Calculated properties

1. H_i in a-Sn-Zn-O (Sn:Zn = 2:1), average over sites: HSE06 + transition-state theory with r2SCAN prefactors (remark: a learned potential made the glass; not checked against measurements) log10 of the lowest-barrier hop's rate per second (charge +1, the proton moves to another O, at 100 °C) 5.7, log10 of the lowest-barrier hop's rate per second (charge +1, the proton moves to another O, at 250 °C) 7.8, log10 of the lowest-barrier hop's rate per second (charge +1, the proton moves to another O, at 400 °C) 9.0
2. O_i in a-In-Ga-O (In:Ga = 1:1), average over sites: DD-PBE0 + transition-state theory with r2SCAN prefactors (remark: a learned potential made the glass; not checked against measurements; it may sooner change its charge at most sites; a lower hop is often missed) log10 of the lowest-barrier hop's rate per second (charge 0, the O-O bond passes to another pair of O, at 100 °C) -4.6, log10 of the lowest-barrier hop's rate per second (charge 0, the O-O bond passes to another pair of O, at 250 °C) 0.4, log10 of the lowest-barrier hop's rate per second (charge 0, the O-O bond passes to another pair of O, at 400 °C) 3.2
3. interstitial Cl in amorphous In-Ga-Zn oxide (In:Ga:Zn = 1:3:2), mean over sites: DD-PBE0 + transition-state theory with r2SCAN prefactors (remark: a learned potential made the glass; not checked against measurements; a lower hop is often missed; one hop doesn't show how mobile it is) log10 of the lowest-barrier hop's rate per second (charge -1, Cl moves to another place, at 100 °C) -5.5, log10 of the lowest-barrier hop's rate per second (charge -1, Cl moves to another place, at 250 °C) -0.2, log10 of the lowest-barrier hop's rate per second (charge -1, Cl moves to another place, at 400 °C) 2.7
4. substitutional F on the O site in amorphous In-Ga-O (In:Ga = 1:5), average over sites: HSE06 (relaxed in HSE06) + transition-state theory with r2SCAN prefactors (remark: a learned potential made the glass; not checked against measurements; a lower hop is often missed; one hop doesn't show how mobile it is) log10 of the lowest-barrier hop's rate per second (charge +1, F moves to another place, at 100 °C) -5.8, log10 of the lowest-barrier hop's rate per second (charge +1, F moves to another place, at 250 °C) -0.4, log10 of the lowest-barrier hop's rate per second (charge +1, F moves to another place, at 400 °C) 2.5
5. interstitial H in amorphous SnO2, mean over sites: HISS + transition-state theory with r2SCAN prefactors (remark: a learned potential made the glass; not checked against measurements; only 6 of 18 sites gave a value; in r2SCAN it would probably ionise first at some sites) log10 of the lowest-barrier hop's rate per second (charge -1, H moves among the metals, at 100 °C) 0.9, log10 of the lowest-barrier hop's rate per second (charge -1, H moves among the metals, at 250 °C) 4.3, log10 of the lowest-barrier hop's rate per second (charge -1, H moves among the metals, at 400 °C) 6.1
6. interstitial O in a non-crystalline In-Ga-Zn mixed oxide (In:Ga:Zn = 4:1:1 by moles of metal), average over sites: HSE06 + transition-state theory with r2SCAN prefactors (remark: a learned potential made the glass; not checked against measurements; it may sooner change its charge at most sites; a lower hop is often missed) log10 of the lowest-barrier hop's rate per second (charge -2, the spare oxide ion moves on, at 100 °C) 0.4, log10 of the lowest-barrier hop's rate per second (charge -2, the spare oxide ion moves on, at 250 °C) 4.1, log10 of the lowest-barrier hop's rate per second (charge -2, the spare oxide ion moves on, at 400 °C) 6.1
7. O vacancy in amorphous In–Si–O with a cation ratio In:Si of 5:1, average over sites: DD-PBE0 + transition-state theory with r2SCAN prefactors (remark: a learned potential made the glass; not checked against measurements) log10 of the lowest-barrier hop's rate per second (charge +2, the vacancy moves, at 100 °C) 3.4, log10 of the lowest-barrier hop's rate per second (charge +2, the vacancy moves, at 250 °C) 6.2, log10 of the lowest-barrier hop's rate per second (charge +2, the vacancy moves, at 400 °C) 7.8
8. interstitially incorporated N2 molecule in amorphous-phase In2O3, mean across sites adjacent to voids: HISS + transition-state theory with r2SCAN prefactors (remark: a learned potential made the glass; not checked against measurements; a lower hop is often missed; one hop doesn't show how mobile it is) log10 of the lowest-barrier hop's rate per second (charge 0, N2 moves to another place, at 100 °C) -7.7, log10 of the lowest-barrier hop's rate per second (charge 0, N2 moves to another place, at 250 °C) -1.9, log10 of the lowest-barrier hop's rate per second (charge 0, N2 moves to another place, at 400 °C) 1.3
9. H_i in a-In-Zn-O (In:Zn = 2:1), average over sites: HSE06 + transition-state theory with r2SCAN prefactors (remark: a learned potential made the glass; not checked against measurements; leaves out hops that are too fast for the theory, which lowers the mean) log10 of the lowest-barrier hop's rate per second (charge +1, the proton moves to another O, at 400 °C) 8.1
10. V_O containing one H in amorphous In_3Ga_2Zn_1O_x, average over sites: HSE06 (relaxed in HSE06) + transition-state theory with r2SCAN prefactors (remark: a learned potential made the glass; not checked against measurements; in r2SCAN it would probably ionise first at some sites; leaves out hops that are too fast for the theory, which lowers the mean) log10 of the lowest-barrier hop's rate per second (charge +1, H moves among the metals, at 400 °C) 1.3
11. interstitially incorporated O2 molecule in amorphous-phase InGaZnO4, mean across sites adjacent to voids: HSE06 + transition-state theory with r2SCAN prefactors (remark: a learned potential made the glass; not checked against measurements; it may sooner change its charge at most sites; a lower hop is often missed; one hop doesn't show how mobile it is) log10 of the lowest-barrier hop's rate per second (charge 0, O2 moves to another place, at 100 °C) -16.2, log10 of the lowest-barrier hop's rate per second (charge 0, O2 moves to another place, at 250 °C) -8.0, log10 of the lowest-barrier hop's rate per second (charge 0, O2 moves to another place, at 400 °C) -3.5
12. V_O containing one H in amorphous In_5Ga_1Zn_6O_x, average over sites: HSE06 (relaxed in HSE06) + transition-state theory with r2SCAN prefactors (remark: a learned potential made the glass; not checked against measurements; in r2SCAN it would probably ionise first at some sites) log10 of the lowest-barrier hop's rate per second (charge +1, from H on metal to a hydroxyl, at 100 °C) -0.9
13. O_i in a-In-Ga-O (In:Ga = 2:1), average over sites: HISS + transition-state theory with r2SCAN prefactors (remark: a learned potential made the glass; not checked against measurements; it may sooner change its charge at some sites; a lower hop is often missed) log10 of the lowest-barrier hop's rate per second (charge -2, the spare oxide ion moves on, at 100 °C) 0.4, log10 of the lowest-barrier hop's rate per second (charge -2, the spare oxide ion moves on, at 250 °C) 4.1, log10 of the lowest-barrier hop's rate per second (charge -2, the spare oxide ion moves on, at 400 °C) 6.1
14. an O vacancy in amorphous In-Ga-Zn oxide (In:Ga:Zn = 2:1:3), mean over sites: DD-PBE0 + transition-state theory with r2SCAN prefactors (remark: a learned potential made the glass; not checked against measurements; in r2SCAN it would probably ionise first at most sites; a larger cell would probably lower r2SCAN's barrier at most sites) log10 of the lowest-barrier hop's rate per second (charge 0, the vacancy moves, at 250 °C) -1.7, log10 of the lowest-barrier hop's rate per second (charge 0, the vacancy moves, at 400 °C) 1.7
15. F occupying the oxygen site in a-Ga2O3, average over sites: HISS + transition-state theory with r2SCAN prefactors (remark: a learned potential made the glass; not checked against measurements; a lower hop is often missed; one hop doesn't show how mobile it is) log10 of the lowest-barrier hop's rate per second (charge +1, F moves to another place, at 100 °C) -7.0, log10 of the lowest-barrier hop's rate per second (charge +1, F moves to another place, at 250 °C) -1.4, log10 of the lowest-barrier hop's rate per second (charge +1, F moves to another place, at 400 °C) 1.7
16. O vacancy holding one H in amorphous In-Mg oxide (In:Mg = 5:1), average over sites: HSE06 (relaxed in HSE06) + transition-state theory with r2SCAN prefactors (remark: a learned potential made the glass; not checked against measurements; in r2SCAN it would probably ionise first at some sites) log10 of the lowest-barrier hop's rate per second (charge +1, H moves among the metals, at 100 °C) -3.9, log10 of the lowest-barrier hop's rate per second (charge +1, H moves among the metals, at 250 °C) 0.9, log10 of the lowest-barrier hop's rate per second (charge +1, H moves among the metals, at 400 °C) 3.5
17. H_i in a-In-Ge-O (In:Ge = 5:1), average over sites: HSE06 (relaxed in HSE06) + transition-state theory with r2SCAN prefactors (remark: a learned potential made the glass; not checked against measurements; only 5 of 18 sites gave a value; in r2SCAN it would probably ionise first at some sites) log10 of the lowest-barrier hop's rate per second (charge -1, from H on metal to a hydroxyl, at 100 °C) 4.7, log10 of the lowest-barrier hop's rate per second (charge -1, from H on metal to a hydroxyl, at 250 °C) 7.0, log10 of the lowest-barrier hop's rate per second (charge -1, from H on metal to a hydroxyl, at 400 °C) 8.2
18. substitutional F on the O site in amorphous In-Zn-O (In:Zn = 1:5), average over sites: r2SCAN + transition-state theory (remark: a learned potential made the glass; not checked against measurements; a lower hop is often missed; one hop doesn't show how mobile it is) log10 of the lowest-barrier hop's rate per second (charge +1, F moves to another place, at 100 °C) -8.2, log10 of the lowest-barrier hop's rate per second (charge +1, F moves to another place, at 250 °C) -2.2, log10 of the lowest-barrier hop's rate per second (charge +1, F moves to another place, at 400 °C) 1.2
19. interstitial O in a non-crystalline In-Ga-Zn mixed oxide (In:Ga:Zn = 1:1:4 by moles of metal), average over sites: HSE06 + transition-state theory with r2SCAN prefactors (remark: a learned potential made the glass; not checked against measurements; it may sooner change its charge at some sites; a lower hop is often missed) log10 of the lowest-barrier hop's rate per second (charge -2, the spare oxide ion moves on, at 100 °C) 3.0, log10 of the lowest-barrier hop's rate per second (charge -2, the spare oxide ion moves on, at 250 °C) 5.8, log10 of the lowest-barrier hop's rate per second (charge -2, the spare oxide ion moves on, at 400 °C) 7.3
20. H_i in a-In-W-O (In:W = 5:1), average over sites: HSE06 + transition-state theory with r2SCAN prefactors (remark: a learned potential made the glass; not checked against measurements; in r2SCAN it would probably ionise first at some sites) log10 of the lowest-barrier hop's rate per second (charge -1, from H on metal to a hydroxyl, at 100 °C) 0.6, log10 of the lowest-barrier hop's rate per second (charge -1, from H on metal to a hydroxyl, at 250 °C) 4.1, log10 of the lowest-barrier hop's rate per second (charge -1, from H on metal to a hydroxyl, at 400 °C) 6.1
21. interstitial O in amorphous In-Ga-Zn oxide (In:Ga:Zn = 2:1:2), mean over sites: HISS + transition-state theory with r2SCAN prefactors (remark: a learned potential made the glass; not checked against measurements; it may sooner change its charge at most sites; a lower hop is often missed) log10 of the lowest-barrier hop's rate per second (charge 0, the O-O bond passes to another pair of O, at 100 °C) -10.0, log10 of the lowest-barrier hop's rate per second (charge 0, the O-O bond passes to another pair of O, at 250 °C) -3.4, log10 of the lowest-barrier hop's rate per second (charge 0, the O-O bond passes to another pair of O, at 400 °C) 0.3
22. interstitial H in a non-crystalline In-Ga-Sn mixed oxide (In:Ga:Sn = 1:1:1 by moles of metal), average over sites: DD-PBE0 + transition-state theory with r2SCAN prefactors (remark: a learned potential made the glass; not checked against measurements; in r2SCAN it would probably ionise first at some sites) log10 of the lowest-barrier hop's rate per second (charge -1, H moves among the metals, at 100 °C) 4.0, log10 of the lowest-barrier hop's rate per second (charge -1, H moves among the metals, at 250 °C) 6.7, log10 of the lowest-barrier hop's rate per second (charge -1, H moves among the metals, at 400 °C) 8.2
23. O vacancy holding one H in amorphous In-La oxide (In:La = 5:1), average over sites: HSE06 (relaxed in HSE06) + transition-state theory with r2SCAN prefactors (remark: a learned potential made the glass; not checked against measurements; in r2SCAN it would probably ionise first at some sites) log10 of the lowest-barrier hop's rate per second (charge +1, from H on metal to a hydroxyl, at 100 °C) -2.8, log10 of the lowest-barrier hop's rate per second (charge +1, from H on metal to a hydroxyl, at 250 °C) 1.6, log10 of the lowest-barrier hop's rate per second (charge +1, from H on metal to a hydroxyl, at 400 °C) 4.2
24. an interstitial O2 molecule in amorphous Ga-Zn oxide (Ga:Zn = 5:1), mean over sites beside voids: HSE06 + transition-state theory with r2SCAN prefactors (remark: a learned potential made the glass; not checked against measurements; it may sooner change its charge at most sites; a lower hop is often missed; one hop doesn't show how mobile it is) log10 of the lowest-barrier hop's rate per second (charge 0, O2 moves to another place, at 100 °C) -12.4, log10 of the lowest-barrier hop's rate per second (charge 0, O2 moves to another place, at 250 °C) -5.3, log10 of the lowest-barrier hop's rate per second (charge 0, O2 moves to another place, at 400 °C) -1.4